Within optB88-vdW, monoclinic AlCdCuS3 (Cm, No. 8) (remark: doubtful: it includes the strain energy of another functional's geometry) is found to have a ΔE_f of -1.00 eV per atom.
Within r2SCAN, tetragonal Mo3Ta2 (I4/mmm, No. 139) is found to have a ΔE_f of -0.20 eV per atom.
Within vdW-DF3-opt2, hexagonal HfV4SiN2 (P-6m2, No. 187) is found to have a ΔE_f of -0.80 eV per atom.
tetragonal ScCeSi (I4/mmm, No. 139) was studied in PBEsol, where its ΔE_f equals -0.51 eV per atom.